Calculated properties

BiTeI in P63mc was studied in r2SCAN+D3(BJ), where its orientationally averaged effective hole mass (harmonic average) equals 0.787 m0. Within DFT (PBEsol), ordered FeTe₀.₅S₁.₅ in Pm (remark: doubtful: the gap is so narrow that the bands may be inverted) is found to have an orientationally averaged effective hole mass (harmonic average) of 0.668 m0. Within DFT (PBE), ordered Cs₂Hf₀.₅Zr₀.₅I₄Br₂ in C2/m (remark: doubtful) is found to have an orientationally averaged effective hole mass (harmonic average) of 0.771 m0. Within DFT (LDA), Bi₂GeTe₄ in R3m (remark: doubtful: the gap is so narrow that the bands may be inverted) is found to have an orientationally averaged effective hole mass (harmonic average) of 0.192 m0. ordered InSe₀.₇₅S₀.₂₅ in Pm was studied in DFT (LDA) (remark: doubtful: the gap is so narrow that the bands may be inverted), where its orientationally averaged effective hole mass (harmonic average) equals 0.088 m0. ordered CsPbCl₁.₅Br₁.₅ in Amm2 was studied in PW91, where its orientationally averaged effective hole mass (harmonic average) equals 0.282 m0. Within DFT (r2SCAN), Na6AuAgO4 in Cmmm is found to have an orientationally averaged effective hole mass (harmonic average) of 4.438 m0. Sn3Si5 in P-43m was studied in DFT (PBEsol), where its orientationally averaged effective hole mass (harmonic average) equals 0.159 m0 and its mixing enthalpy (reference states: Si and Sn, both in space group Fd3̄m) equals 138.7 meV atom⁻¹. Within PBEsol+D3, a sheet of LiAuI4 in P21/c (1 layer) is found to have an orientationally averaged effective hole mass (harmonic average) of 0.825 m0. Within DFT (r2SCAN), ordered Sn₀.₁₂₅Ge₀.₁₂₅Si₀.₇₅O₂ in C2 (remark: doubtful) is found to have an orientationally averaged effective hole mass (harmonic average) of 3.362 m0. Within revPBE, zinc zirconate (ZnZrO₃) in R3c (remark: doubtful) is found to have an orientationally averaged effective hole mass (harmonic average) of 2.748 m0. Within revPBE, cesium silver copper oxide (Cs₂AgCuO₂) in C2/m is found to have an orientationally averaged effective hole mass (harmonic average) of 1.390 m0. I₂OSr₂ in Ibam was studied in DFT (PBE) (remark: doubtful), where its orientationally averaged effective hole mass (harmonic average) equals 0.764 m0. Within SCAN, SnSi3O8 in C2 (remark: doubtful) is found to have an orientationally averaged effective hole mass (harmonic average) of 3.999 m0. Within PBE+D3(BJ), a sheet of InGaSeTe in Cm (1 layer) is found to have an orientationally averaged effective hole mass (harmonic average) of 0.225 m0. Within rev-vdW-DF2, an atomically thin sheet of ordered GeTe₀.₅Se₀.₅ in Pmc2₁ (3-layer slab) is found to have an orientationally averaged effective hole mass (harmonic average) of 0.279 m0.